Computed values

r²SCAN on HSE06 geometries run on 4H-CSi, oxygen replacing carbon next to phosphorus replacing silicon, 4H polytype, charge +2, spin 1/2, on the hexagonal site of C and the quasi-cubic site of Si, about Cs symmetry, nucleus: C with 4 Si at 1.88 to 1.89 Å, 4.58 Å from the atom with the most spin finished: integrated spin magnetization in the atom's Voronoi volume = 0.021 electrons